At the r2SCAN meta-GGA level, the (110) surface plane of RuNi [P4/mmm] (9.0 Å slab) shows a surface energy of 2.81 J/m2.

Measurements on the (110) surface of ZnSe (F-43m) find a surface energy of 0.6 J/m² ((110) face, fracture energy, fracture experiments). At the DFT-LDA level, the (110) surface plane of zinc-blende ZnSe [F-43m] (9.8 Å slab) shows a surface energy of 0.53 J/m2.

At the DFT (PBEsol) level, the (110) surface plane of BiLiPd2 [P4/mmm] (4.8 Å slab) shows a surface energy of 0.45 J/m2.

At the DFT (PBEsol) level, the (001) surface of Al4GeO8 [C2/m] (22.9 Å film) (remark: doubtful: it includes the strain energy of another functional's geometry) shows a surface energy of 1.95 J/m2.

Experiment gives the (110) surface of InP (F-43m) a surface energy of 0.86 J/m² (single crystal, (110) face, indentation bend fracture). According to Vashishta (force field), the (110) surface of zinc-blende InP [F-43m] (12.6 Å film) has a surface energy of 0.60 J/m2.

Experiment gives In (I4/mmm) a mean surface energy of 0.6 J/m². According to RPBE, the (10-11) surface plane of In [R-3m] (14.4 Å slab) (remark: doubtful: it includes the strain energy of another functional's geometry) has a surface energy of 0.20 J/m2.

According to DFT (PBEsol), the (10-10) surface of TaN [P-62m] (16.5 Å film) has a surface energy of 2.99 J/m2.

At the PET-OMat-S (machine-learned potential) level, the (010) surface plane of RuLa2LiO6 [P21/c] (11.6 Å slab) (remark: not the ground state) shows a surface energy of 1.05 J/m2.

At the DFT (PBEsol) level, the (001) surface plane of rutile-type IrO2 (8.0 Å slab) (remark: doubtful: it includes the strain energy of another functional's geometry) shows a surface energy of 2.77 J/m2.

At the DFT (PBE) level, the (100) surface of ZrGa3 [I4/mmm] (3.9 Å film) shows a surface energy of 1.39 J/m2.

According to revPBE+D3(BJ), the (100) surface of In3PAsSb [Imm2] (10.9 Å film) (remark: doubtful: it includes the strain energy of another functional's geometry) has a surface energy of 0.75 J/m2.

At the TPSS level, the (001) surface plane of rutile HfO2 [P42/mnm] (8.0 Å slab) (remark: doubtful: it includes the strain energy of another functional's geometry) shows a surface energy of 2.10 J/m2.